At the PBEsol ΔSCF on r²SCAN+rVV10 geometries level, an F atom (bonded to Mo; accepting an H bond from O; one of 4 alike) of intact adsorbed MoF6 on hexagonal La₂O₃(0001) hydroxylated to 10.0 OH groups/nm² (0.83 nm⁻² coverage) (remark: its lab check passed, but had no case like this; one of several forms of this termination; the surface is metastable, as it has a lower form; a bond of the surface opens; a little less sure, as it converged slowly) shows a core-level F 1s binding energy (from the vacuum level of the adsorbate-free surface, calibrated to one measured line) of 688.56 eV. According to harmonic transition-state theory on RPBE//rev-vdW-DF2, the ligand-dissociation step Ir(cyclo[CCHCHCHCH])(CH₂CHCHCH₂)* ⟶ Ir(CH₂CHCHCH₂)* + cyclo[CCHCHCHCH]* at the Ir(100) surface has a log10 of the backward rate constant in s⁻¹ (300 °C, per site at unit coverages) of 8.3. According to optB86b-vdW on r²SCAN geometries, Hf impurity in MoN (space group Pnma) (rich limits from the elemental reference phases or the onset of spontaneous vacancy formation, neglecting secondary compound phases) (remark: the same calculation in r2SCAN missed its lab check; the perfect host can distort, which makes this less sure; this route is in doubt) has an equilibrium activation energy of diffusion by Mo vacancies, from its most stable site (Mo-rich) of 3.86 eV and an equilibrium activation energy of diffusion by Mo vacancies, from its most stable site (N-rich) of 2.78 eV. According to CCSD(T)//ωB97X-D3(BJ), gas-phase abstraction from Ta(CH₃)₃Cl₂ by OH to form Ta(CH₂)(CH₃)₂Cl₂ and H₂O (remark: the same calculation in ωB97M-V missed its lab check on activation energies; its basis overbinds saddles with such heavy atoms, so the barrier is probably too low) has an activation enthalpy at 298 K (from separated reactants, doublet path) of -41.7 kJ/mol. At the r²SCAN ΔSCF on r²SCAN+rVV10 geometries level, a surface O atom (bonded to 2 Zr, and to Al of the adsorbate; 0.7 Å below the adsorbate-free surface's top heavy atom) beside the adsorbed product of the step O-H* + AlMe2(OiPr) → O-AlMe(OiPr)* + CH4 on hydroxyl-covered monoclinic ZrO₂(001) with a bridging OH density of 7.5 × 10¹⁴ cm⁻² (0.93 nm⁻² coverage) (remark: its lab check passed, but had no case like this; the product may have lower forms) shows a core-level O 1s binding energy (from the vacuum level of the adsorbate-free surface, calibrated to one measured line) of 534.92 eV, a core-level O 1s binding-energy shift (relative to the substrate's own line) of -0.10 eV, an initial-state part of the O 1s shift (relative to the substrate's own line) of -0.53 eV and a final-state (screening) part of the O 1s shift (relative to the substrate's own line) of 0.43 eV. At the DFT (r2SCAN) level, an In atom (bonded to 5 O and 1 H; to 5 O without the defect; 1.89 Å from the defect) at an O vacancy with one H 3.2 Å away (charge -1; as H on metal; the missing O was bonded to 4 In; the metals nearest to the vacant site are In at 1.8 Å, In at 1.8 Å, In at 2.4 Å, In at 3.8 Å and In at 3.8 Å) in amorphous InGaO_x (In/Ga = 3/1) (remark: not checked against measurements; a learned potential made the glass; metals trap two of the electrons, and in HSE06 such forms are almost never as stable as charge +1; without the cell's charged background, about 0.2 eV higher per unit of positive charge; with the core hole its sign may differ) shows an initial-state In 1s binding-energy shift (relative to its element's mean in the defect-free film) of 0.08 eV and an initial-state In 1s binding-energy shift (relative to the same atom without the defect) of 0.03 eV. At the RPBE//rev-vdW-DF2 level, surface-bound CH₃CH(CH₃)N on aluminum-terminated Ni₂Al₃(101̄1) (remark: the same calculation in rev-vdW-DF2 missed its lab check) shows a formation energy (against CH4(g), NH3(g) and H2(g)) of 1.94 eV. According to transition-state theory on HSE06-D3(BJ)//r²SCAN+rVV10, the ligand transfer F* + AlCl2(CH3) → Cl* + AlFCl(CH3), which hands Cl to a top Al atom (originally bonded to 4 F and 2 O) on a-AlOF (cell area 1.39 nm²) (remark: r2SCAN+rVV10 missed its lab check on barriers; a lower path may exist; one site of one small amorphous model; the barrier may be largely the molecule's release from another site; the products lie above the transition state; the starting site has a lower form) has a log10 of the rate constant of crossing the barrier in s⁻¹ (from the adsorbed state, 150 °C) of -4.6, a log10 of the rate constant of crossing the barrier in s⁻¹ (from the adsorbed state, 250 °C) of -1.5 and a log10 of the rate constant of crossing the barrier in s⁻¹ (from the adsorbed state, 350 °C) of 0.6. At the hybrid DFT (HSE06) level, the copper interstitial complexed with a substitutional magnesium impurity at the aluminum site in alpha-Al₂O₃ (space group R3̄c) (charge +1, spin 1/2, about C1 symmetry, nucleus: O with 3 Al at 1.87 to 2.08 Å, 1 Cu at 1.94 Å and 1 Mg at 2.08 Å, 1.94 Å from the atom with the most spin) (remark: the sign means little, as η is near 1) shows a quadrupole coupling eQVzz/h of ¹⁷O of -2.09 MHz and a field-gradient asymmetry η of 0.91. According to HSE06-D3(BJ) on r²SCAN+rVV10 geometries, one CH₄ molecule on suspended monolayer hexagonal BN with a 13-atom hole of the three rings around one B whose 9 rim atoms are each passivated by one H (in its physisorption well on the way out) has a calculated gap between the filled and empty levels at Γ (in a periodic sheet of 92 atoms) of 5.68 eV. At the DFT (r2SCAN) level, an O atom (bonded to 3 Ga; 2.38 Å from the defect) at an O vacancy with one H 2.1 Å away (charge -1; as H on metal; the missing O was bonded to 3 Ga; the metals nearest to the vacant site are Ga at 1.4 Å, Ga at 1.6 Å, Ga at 2.2 Å, Ga at 3.2 Å and Ga at 3.6 Å) in a-Ga₂O₃ (remark: not checked against measurements; a learned potential made the glass; metals trap two of the electrons; without the cell's charged background, about 0.2 eV higher per unit of positive charge; with the core hole its sign may differ) shows an initial-state O 1s binding-energy shift (relative to its element's mean in the defect-free film) of -0.28 eV and an initial-state O 1s binding-energy shift (relative to the same atom without the defect) of -0.13 eV. According to LAK on r²SCAN geometries, an O atom (bonded to 2 In and 2 Zn at 1.96 to 2.20 Å) in melt-quenched amorphous InGaZnO₄ (quench rate 3 K/ps) (defect-free, melt-quenched sample 6) (remark: such values missed their lab check; a learned potential made the glass) has a quadrupole coupling C_Q of ¹⁷O of 3.31 MHz. At the rev-vdW-DF2 + harmonic transition-state theory level, outward diffusion of F at the Mo(100) surface (1.3 F atoms/nm², from its most stable site 2.15 to 4.3 Å deep to that up to 2.15 Å deep) (remark: not checked against measurements) shows a log10 of the rate constant in s⁻¹ (200 °C) of 9.8, a log10 of the rate constant in s⁻¹ (300 °C) of 10.4 and a log10 of the rate constant in s⁻¹ (400 °C) of 10.8. According to LAK on r²SCAN+rVV10 geometries, hafnium-doped 2H-WS₂ (P63/mmc) at a doping level of 7.7×10²⁰ atoms/cm³ (4.17% W-site substitution) (bulk layered material, ordered neutral dopants, lattice constants fixed at pristine r2SCAN+rVV10 values, SOC neglected) (remark: not checked against measurements; its carriers just fill a band of the ordered array, and might be free in a random alloy) has a calculated change in the band gap on doping (between the host-like band edges) of -0.098 eV. According to TASK on r²SCAN geometries, Sn-doped GaN (P63mc, 2.78% of N sites substituted, 1.2×10²¹ cm⁻³) (periodically repeated neutral dopants, lattice constants fixed at the undoped r2SCAN values, no SOC) (remark: not checked against measurements) has a band velocity relative to the undoped band's (corrected for the array's band folding, valence band, at the level that one hole per dopant would reach) of 0.95, a spectral weight kept by the unfolded band (valence band, at the level that one hole per dopant would reach) of 71 %, a share of the band on Sn (valence band, at the level that one hole per dopant would reach) of 0.3 % and a share of the band on the replaced atom before doping (valence band, at the level that one hole per dopant would reach) of 2.1 %. According to r²SCAN with semicore states, the 102 O atoms in amorphous GaZnO_x (Ga/Zn = 5/1) (defect-free, melt-quenched sample 8) (remark: such values missed their lab check; a learned potential made the glass) has a mean size of the quadrupole coupling C_Q of ¹⁷O (over all) of 4.84 MHz, a mean size of the quadrupole coupling C_Q of ¹⁷O (over the 84 bonded to 3 metals) of 5.22 MHz and a mean size of the quadrupole coupling C_Q of ¹⁷O (over the 16 bonded to 4 metals) of 2.82 MHz. At the G0W0@ωB97X-D3(BJ)//ωB97X-D3(BJ) level, gaseous (SiMe2O)3 (name: hexamethylcyclotrisiloxane) (remark: not checked against measurements) shows a binding energy of occupied level 15 (counted from the highest, with levels of like energy grouped) of 22.2 eV, a binding energy of occupied level 16 (counted from the highest, with levels of like energy grouped) of 22.8 eV, a binding energy of occupied level 17 (counted from the highest, with levels of like energy grouped) of 29.9 eV and a binding energy of occupied level 18 (counted from the highest, with levels of like energy grouped) of 31.0 eV. At the rev-vdW-DF2//r²SCAN+rVV10 level, the etch step (*O)3Si(OH) + H2O(g) + H2O(g) → (*O)2Si(OH)2 + *OH + H2O(g) (H2O breaking the Si-O back bond, with a second H2O as the proton's relay) on α-cristobalite SiO₂(101) with 4.9 NH₂ per 100 Å² (in-plane cell area of 1.63 nm²) (remark: not checked against measurements; the surface is metastable, as it has a lower form) shows a co-adsorption energy of both molecules before reaction (negative if bound) of -1.09 eV, a reaction energy (from the separated reactants to the separated products) of 0.58 eV, a reaction energy (from the separated reactants to the separated products, at the best site found) of -0.05 eV and a reaction energy (from the separated reactants to the adsorbed products, before desorption) of 0.21 eV. At the RPBE on r²SCAN geometries level, Mn migration by the vacancy mechanism in Hf (space group P63/mmc) (on Hf's site, paired with a vacancy of Hf) (remark: not checked against measurements) shows a migration barrier (within the (001) plane) of 0.84 eV, a upper bound on the migration barrier (in all three dimensions) of 0.95 eV, a top of the highest hop in which the guest moves (above the lowest guest-vacancy pair) of 0.84 eV and a solute-vacancy binding energy (positive if they attract) of -0.02 eV. At the LAK on r²SCAN geometries level, an H atom (neighbours Zn at 1.73 Å (which has 3 O), Ga at 1.76 Å (4 O); nearest O at 2.48 and 2.51 Å) at an O vacancy with one H 2.8 Å away (charge -1; as H on metal; the missing O was bonded to 2 Ga and 1 Zn; the metals nearest to the vacant site are Ga at 1.5 Å, Ga at 1.5 Å, Zn at 2.6 Å, Ga at 3.5 Å and Zn at 3.5 Å) in amorphous GaZnO_x (Ga/Zn = 2/1) (remark: such values missed their lab check, which had only other elements; a learned potential made the glass; metals trap two of the electrons) shows a quadrupole coupling C_Q of ²H of -0.036 MHz and a field-gradient asymmetry η of 0.81. At the hybrid DFT (HSE06) level, antisite silicon on the hafnium sublattice complexed with antisite silicon on the hafnium sublattice in HfSiO₄ (space group I4₁/amd) (charge -1, spin 1/2, about C1 symmetry, nucleus: O with 2 Si at 1.66 to 1.67 Å and 1 Hf at 2.31 Å, 1.67 Å from the atom with the most spin) (remark: this charge is never the stable one) shows a net p spin on the atom (in its PAW sphere) of 0.027 electrons. At the hybrid DFT (HSE06) level, Si on Sb's site in stibnite Sb2S3 (space group Pnma) (on the 4c site with 5 S neighbours at a mean 2.70 Å) shows a distance from the Si atom to its nearest neighbour, S (charge +1) of 2.10 Å, a displacement of the Si atom from the lattice site (charge +1) of 1.06 Å, a distance from the Si atom to its nearest neighbour, S (charge -1) of 2.27 Å and a displacement of the Si atom from the lattice site (charge -1) of 0.17 Å. At the ωB97M-V/C-PCM//B3LYP-D4 level, HF-mediated Si–N bond cleavage in the SiF₃-N(SiH₃)₂ cluster model of SiN_x in water (+1 explicit H2O, [etchant] = 1 M, associative route) (remark: this method missed its lab check; the change with temperature is unreliable; ωB97M-V's Si-N barriers are far below those from measured etch rates) shows a log10 of the Eyring rate per bond in s⁻¹ (80 °C, 1 mol/L of etchant) of -0.2. At the r²SCAN+rVV10//rev-vdW-DF2 level, Si3H8 adsorbed on Si-terminated C54-TiSi2(111) precovered with 3.9 (Cp) per nm² (A = 1.82 nm²) (remark: the same calculation in rev-vdW-DF2 missed its lab check on clean surfaces; it may split as it lands; an adsorbed state may be short-lived; the layer has a lower arrangement that the search missed; the clean surface's cell may differ in width; it binds differently on the clean surface) shows a change in adsorption energy from the clean surface (positive if weaker) of 0.36 eV.